DFT results

Formula, Symmetry, Method, Refractive index at long wavelengths, Electronic permittivity, Refractive index at 589 nm, Birefringence at long wavelengths, Birefringence at 589 nm, Abbe number
Li4P2O7, P-1, r²SCAN shifted to the HSE06 gap, 1.53, 2.34, 1.54, 0.016, 0.016, 85